Calculated properties

formula, space group, functional, formation energy from the elements [eV per atom]
MoSi2O7, Cc, r²SCAN+U, -2.59
Zr16InC8Te7, P-6m2, r²SCAN, -1.00
half-Heusler TaFeSb, F-43m, r²SCAN+rVV10, -0.20
Pd2AuAl, P4/mbm, r²SCAN, -0.60
Mn2GeSi4O12, P1, r²SCAN+U+rVV10, -2.63
Fe6GeAs, P-6m2, r²SCAN, -0.03
LiPa3O8, P-62c, r²SCAN, -3.65
GdBeAlO4, Pnma, r²SCAN, -3.32